crystal, symmetry, system, theory, remark, result
monoclinic MgAu2F8, C2/m, -, SevenNet-l3i5+D3(BJ) (machine-learned potential), -, lowest q = 0 optical phonon frequency ν_opt (minus sign if imaginary) 36.54 1/cm
cubic Ba2AlTaO6 (barium aluminum tantalate), Fm-3m, -, HSEsol, -, calculated band gap E_g 5.1 eV
cubic MgY3O, Pm-3m, -, DFT-LDA, -, lowest q = 0 optical phonon frequency ν_opt (minus sign if imaginary) 131.1 1/cm
Cd6SeS3Te2, C2, -, r2SCAN meta-GGA, -, volume per atom 29 Å³/atom
monoclinic TlNbOBr4, C2, +3.6% shear strain between [010] and [100], rVV10, -, lowest q = 0 optical phonon frequency ν_opt (minus sign if imaginary) 28.29 1/cm
tetragonal AgCuAl2Se4, I-42m, -, evGW0@r2SCAN, -, calculated minimum direct band gap 1.720 eV
tetragonal ordered Sc0.25Ga0.25Al0.5N, P-42m, -, HSE06 hybrid DFT, -, calculated band gap E_g 4.3 eV
tetragonal C3Si7, I-4m2, -, HSE06 hybrid DFT, -, lowest q = 0 optical phonon frequency ν_opt (minus sign if imaginary) -615.9 1/cm
rhombohedral ordered Ga0.5In0.5S, R3m, -, HSE06 hybrid DFT, -, calculated minimum direct band gap 1.779 eV
orthorhombic Ag2NiSnS4, Fmm2, -, DFT (PBEsol), -, ΔH_f -0.2 eV/atom
monoclinic K2InBr5, C2, -, optB88-vdW, doubtful: it includes the strain energy of another functional's geometry, ΔH_f -1.6 eV/atom
YTiO, P4/nmm, -, MACE-MPA-0 (machine-learned potential), -, C44 53.21 GPa; VRH Poisson's ratio 0.293; aggregate compressional wave velocity V_P 5.909 km s⁻¹; transverse acoustic velocity v_T in polycrystalline form 3.197 km s⁻¹; Debye temperature from elastic wave velocities 424.0 K